formula	space group	system	theory	result	experiment
Fe2Pt2PdNi3	Pmm2	uniaxial strain ∥ [001]: -4.5%	DFT (PBEsol)	net magnetic moment μ 1.13 μB per atom	-
rubidium hexafluoroplatinate(IV)	P-3m1	+1.5% shear deformation between [11-20] and [1-100]	DFT (PBE)	wavenumber of the lowest-lying optical phonon at the Brillouin zone centre (negative if imaginary) 49.89 cm^-1; mean electronic dielectric constant ε∞ 2.329; static refractive index n(0) averaged over directions 1.526	unstrained Rb2PtF6 (P-3m1): refractive index 1.508 (single crystal, least principal value)
Tl2ClI	Amm2	(001) biaxial strain, ε = -2.4%	HSE06@PBE	calculated lowest direct bandgap 2.199 eV	-
ScAlSi2O7	C2	(100) biaxial strain, ε = -0.75%	rigid-ion Morse (force field)	mean atomic volume 10.6 A^3/atom	-
Si5GeN8	Pm	ε_biax = +3% in the (001) plane, all other strains zero	DFT (PBE)	mean nearest-neighbor separation 1.776 Å; shortest Si nearest-neighbour distance 1.743 Å; longest Si–neighbour distance in the first coordination sphere 1.811 Å	-
BiSbS2I2	Pmn21	uniaxially strained by +1.5% along [100], zero transverse strain	PBE+D3(BJ)	calculated band-gap energy 1.56 eV	-
ScY2AlO6	R3	-	WC	E_form -3.59 eV/atom	-
Na2ScTa2O8	P4/mmm	-	DFT (PBE)	E_form -2.20 eV/atom	-
Hg2Zn2SeTe3	Pm	(001) biaxial strain, ε = -2%	DFT (PBE)	elastic strain energy 6.776 meV per atom; ⟨σ∥⟩ (tension positive) -1.620 GPa	-
titanium orthosilicate	Cmmm	(010) biaxial strain, ε = +1.5%	PET-MAD-S 1.6 (machine-learned potential)	elastic strain energy 9.649 meV per atom; ⟨σ∥⟩ (tension positive) 11.00 GPa	-
MgNiTi4O8	F-43m	-	MACE-MPA-0 (machine-learned potential)	mean atomic volume 11.2 A^3/atom	-
TaW2	Fmmm	uniaxial strain ∥ [001]: +1.2%	DFT (PBEsol)	longest W–neighbour distance in the first coordination sphere 2.801 Å; average strain perpendicular to the loading direction -0.399 %	-
CoCu3	R-3m	-4.5% biaxial strain in the (11-20) plane, other dimensions held	WC	net magnetic moment μ 0.31 μB per atom	-
K2Ni2O3F2	C2/m	-	PBE+U	a-axis length 11.58 Å; b lattice parameter 8.307 Å; unit cell dimension c 6.437 Å; conventional unit cell angle β 92.20 °	-
Ba3Zr2Te7	I4/mmm	-	LAK	DOS within ~0.4 eV of EF 0.138 states/eV per atom	-
IrSTe	Cm	-	PET-OMat-S (machine-learned potential)	wavenumber of the lowest-lying optical phonon at the Brillouin zone centre (negative if imaginary) 65.53 cm^-1	-
cobalt aluminide	Pm-3m	at the lattice parameters of RuAl	r2SCAN meta-GGA	mean nearest-neighbor separation 2.583 Å; mean bond length between the Co site and its 8 nearest neighbours 2.583 Å	-
InGa2Al3As6	Pm	+1.5% shear deformation between [010] and [001]	DFT (PBE)	calculated lowest direct bandgap 0.754 eV	-
VFeO2F2	Pmc21	-	r2SCAN meta-GGA	highest spin moment of any atom 4.040 Bohr magnetons	-
SnPtSe4	-	2D form, biaxial in-plane strain ε = +2%	DFT (PBEsol)	mean nearest-neighbor separation 2.552 Å; distance between the outermost atomic planes 2.932 Å; shortest Se nearest-neighbour distance 2.515 Å; longest Se–neighbour distance in the first coordination sphere 2.725 Å	-
aluminum phosphide	P63/mmc	-	rVV10	crystallographic density Dx 1.823 g/cm^3; mean nearest-neighbor separation 2.283 Å; a-axis length 3.954 Å; unit cell dimension c 7.797 Å; mean bond length between the Al site and its 3 nearest neighbours 2.283 Å	AlP (cubic, F-43m): density 2.4 g/cm³ (300 K)
ZrTaNb2N4	P3m1	-	SevenNet-l3i5 (machine-learned potential)	mean atomic volume 11.2 A^3/atom	-
LiMgAgSn	F-43m	-	DFT (PBEsol)	wavenumber of the lowest-lying optical phonon at the Brillouin zone centre (negative if imaginary) 115.5 cm^-1	-
Ba2HfSi2O8	P4bm	-	MACE-MPA-0 (machine-learned potential)	mean atomic volume 15.8 A^3/atom	-